Calculated properties

With r2SCAN+rVV10, we obtain for the ligand transfer F* + SiCl2(CH3)2 → Cl* + SiFCl(CH3)2, which hands Cl to a top Al atom (originally bonded to 2 O and 2 F) on fluorinated α-phase Al₂O₃(0001) with 10.2 F per square nanometre (surface unit cell of 1.37 nm²) (remark: not checked against measurements; the starting site has a lower form) an energy of the most strongly bound state found (relative to the separated reactants) of -1.24 eV and a reaction energy (from the most strongly bound state found to the separated products) of 0.97 eV.
Calculations on the ligand transfer F* + Hacac → acac* + HF, which hands acac to a top Ga atom (originally bonded to 3 N and 3 F) on GaN(0001):F (3 F per 4 top Ga) (surface unit cell of 1.40 nm²) with RPBE//r2SCAN+rVV10 (remark: not checked against measurements; the polar slab has an unscreened field) yield an energy of the most strongly bound state found (relative to the separated reactants) of -1.46 eV.
Calculations on the ligand transfer F* + HI → I* + HF, which hands I to a top Zn atom (originally bonded to 4 F and 1 O) on fluorinated wurtzite ZnO(101̄0) with 11.9 F/nm² (surface unit cell of 1.34 nm²) with r2SCAN+rVV10 (remark: not checked against measurements; the surface is metastable, as it has a lower form) yield an energy of the most strongly bound state found (relative to the separated reactants) of -1.56 eV and a reaction energy (from the most strongly bound state found to the separated products) of 0.67 eV.
Calculations on the ligand transfer F* + AlCl(CH3)2 → CH3* + AlFCl(CH3), which hands CH3 to the added Zn atom (originally bonded to 5 F) on ZnF₂(110) with one added ZnF₂ unit (surface unit cell of 1.65 nm²) with RPBE//r2SCAN+rVV10 (remark: not checked against measurements) yield an energy of the most strongly bound state found (relative to the separated reactants) of -2.58 eV.
Calculations on the ligand transfer F* + GaCl3 → Cl* + GaFCl2, which hands Cl to a top Al atom (originally bonded to 5 F) on α-AlF₃(011̄2), 5c site (surface unit cell of 1.92 nm²) with r2SCAN+rVV10 (remark: not checked against measurements) yield an energy of the most strongly bound state found (relative to the separated reactants) of -2.12 eV.
With HSE06-D3(BJ)//r2SCAN+rVV10, we obtain for the ligand transfer F* + SiCl(CH3)3 → Cl* + SiF(CH3)3, which hands Cl to a top Hf atom (originally bonded to 6 F) on HfF₄(100) (surface unit cell of 1.52 nm²) (remark: not checked against measurements) an energy of the most strongly bound state found (relative to the separated reactants) of -1.42 eV and a reaction energy (from the most strongly bound state found to the separated products) of 1.27 eV.
With HSE06-D3(BJ)//r2SCAN+rVV10, we obtain for the ligand transfer F* + Al(CH3)3 → CH3* + AlF(CH3)2, which hands CH3 to a top Hf atom (originally bonded to 5 F and 1 O) on a-HfO₂ with an areal fluorine density of 6.7×10¹⁴ cm⁻² (surface unit cell of 1.19 nm²) (remark: not checked against measurements; one patch of a glass that a learned potential made; the surface is metastable, as it has a lower form) an energy of the most strongly bound state found (relative to the separated reactants) of -2.25 eV and a reaction energy (from the most strongly bound state found to the separated products) of 2.40 eV.